Computed values

Crystal	Symmetry	Case	Functional	Remark	Result	experiment
Au2Cu3InSn6 intermetallic	R-3, No. 148	(11-20) facet, 3.7 Å thin film	PBEsol	-	vacuum work function 4.37 eV	-
Co5Cu intermetallic	P-6m2, No. 187	(11-20) facet, 6.2 Å thin film	HSE06	doubtful: the run may have ended in a false, metastable or unconverged electronic or spin state	density of states within about 0.2 eV of the Fermi energy 0.194 states/eV per atom; spin polarisation in the vicinity of the Fermi level 13.13 %; highest spin moment of any atom 2.157 μB	-
Sc4RuIr3 intermetallic	I4/mmm, No. 139	Hf-on-Sc substitution (Hf_Sc), 1 in every 16 substituted	HSE06	-	substitution energy E_sub -0.42 eV	-
cubic SrTiO3	Pm-3m	Lu substituting for Ti, 1 in 8	TPSS	-	calculated largest eigenvalue gap in the neighborhood of the Fermi level 1.981 eV; calculated energy gap between occupied and unoccupied states 0.000 eV	undoped SrTiO3 (cubic perovskite, Pm-3m): band gap 3.2 eV